First-principles data

GGA-PBEsol gives CsZnAs in P4/nmm an E_f of -0.4 eV atom⁻¹. MACE-MPA-0 (machine-learned potential) gives CsKPdGe₂ in P-6m2 an atomic volume of 43 Å3/atom.